copper(II) chloride (CuCl2), two-dimensional (2D) nanosheet, uniaxially strained in-plane by +1.2%, normal to a shortest lattice vector
functional: HSE03
highest spin magnetic moment among all atomic sites: 0.618 μ_B

Pd5AuC2 (C2, #5)
functional: HSE06
formation energy per atom: 0.20 eV atom⁻¹

HfO2 (Pbca)
functional: r²SCAN
harmonic mean of the directional hole effective masses: 1.714 m0

YGeTaO6 (P-31m, #162)
functional: SCAN+rVV10
average volume per atom: 12.1 A^3/atom

KUF6 (R-3)
functional: N12
magnetic moment: 0.12 μ_B/atom

Cu7Pb (I4/mmm)
functional: RPA@PBEsol
remark: doubtful: it includes the strain energy of another functional's geometry
formation energy per atom: 0.11 eV atom⁻¹

CdHfO3 (R-3)
functional: HSE06
remark: doubtful
harmonic mean of the directional hole effective masses: 1.811 m0

Mn2NiGa3 (P4/mmm, #123)
functional: MACE-MPA-0 (machine-learned potential)
c44: 78.54 GPa
VRH Poisson's ratio: 0.326
aggregate compressional wave velocity VP: 4.997 km s⁻¹
transverse elastic wave velocity in the polycrystal: 2.539 km s⁻¹
Debye temperature (elastic): 356.7 K

Zr2Co2Li (Immm, #71)
functional: PBEsol
reflectivity at 589 nm: 53.07 %
index of refraction n for 589 nm light: 3.279
k at 589 nm: 3.105
index of refraction n for 193 nm light: 0.758
k at 193 nm: 2.098

Ti2MoSi2 (P4/mbm)
functional: PBEsol
formation energy per atom: -0.79 eV atom⁻¹

Tl4CdHgSi2Se8 (P-42m, #111)
functional: PET-OMat-S (machine-learned potential)
remark: without LO-TO splitting
maximum zone-center phonon frequency (no LO-TO splitting): 388 cm⁻¹

WVO4 (I41md)
functional: MACE-MPA-0 (machine-learned potential)
remark: doubtful: it relaxed to a cell whose proportions differ from the given one's by over 8%
average volume per atom: 11.5 A^3/atom